First-principles data

According to GAM, the (101) surface of Cu2Al5 (I4/mmm) (8.3 Å film) has a work function of 4.0 eV.
According to GAM, a C1 Sc1 Te1 Y1(11-20) slab (P63mc) (9.2 Å film) (remark: doubtful: it includes the strain energy of another functional's geometry) has a surface energy of 0.7 J/m2.
At the DFT-LDA level, a selenium substitutional on antimony (next to 4 Ga) in ordered Ga0.6Al0.4P0.6Sb0.4 (R3m) (1 in 8) (remark: doubtful: it includes the strain energy of another functional's geometry) shows a substitution energy of -0.4 eV.
At the HSE06 hybrid DFT level, a neutral silicon vacancy (site 5 of 9) in WCo4NiSi9 (tungsten cobalt nickel silicide) (R3m) (45-atom cell) shows a density of states within about 0.4 eV of the Fermi level of 0.216 states/eV per atom.
According to DFT (PBEsol), a potassium substitutional on sodium in NaGaCl4 (sodium gallium chloride) (P212121) (1 in 4) has a substitution energy of -0.5 eV.
According to r²SCAN+D3(BJ), Zr3NbPd2 intermetallic (P4/mmm) has a formation energy of -0.4 eV/atom.
According to PET-OMat-S (machine-learned potential), Sc3BiSe4S2 (P21/m) has a bulk modulus of 54 GPa.
At the DFT (PBEsol) level, the (110) surface of TaNbSi (tantalum niobium silicide) (Fmmm) (4.4 Å film) shows a density of states within about 0.2 eV of the Fermi level of 0.740 states/eV per atom.
At the HSE06 hybrid DFT level, the (110) surface of ZrNiB4 (Cmmm) (11.2 Å film) shows a work function of 5.4 eV.
According to DFT (PBEsol), ordered In0.6Ga0.4Te (I4/mmm) has a density of states within about 0.2 eV of the Fermi level of 0.417 states/eV per atom.
At the r2SCAN meta-GGA level, V4AlB5 (Amm2) shows a density of states within about 0.4 eV of the Fermi level of 0.425 states/eV per atom.
At the WC level, the (11-20) surface of Mn2Rh3Ge (manganese rhodium germanide) (P-3m1) (8.5 Å film) shows a density of states within about 0.2 eV of the Fermi level of 0.810 states/eV per atom, a spin polarisation near the Fermi level of 24.11 % and a largest spin moment on one atom of 4.083 μB.
According to rev-vdW-DF2, an isolated sheet of VSn2Se6 (vanadium tin selenide) (R-3) (1 layer) has a formation energy of -0.3 eV/atom.
At the DFT (PBEsol) level, a manganese substitutional on iron in FeRhNi6 intermetallic (P4/mmm) (1 in 4) shows a lattice constant a of 5.009 Å, a lattice constant c of 3.518 Å, a mean distance from the doped site to its 12 nearest neighbours of 2.499 Å and a change in volume per atom of 0.289 %.
According to DFT (PBEsol), a neutral native carbon interstitial in B1 C3 Hf4 (Pm-3m) (32-atom cell, from the pure elements) has a formation energy of 0.7 eV.
At the r²SCAN+D3(BJ) level, a strontium substitutional on bismuth in paraguanajuatite (Bi2Se3) (1 in 14) shows a lattice constant a of 4.153 Å, a lattice constant c of 29.25 Å, a mean distance from the doped site to its 6 nearest neighbours of 3.068 Å and a change in volume per atom of 0.026 %.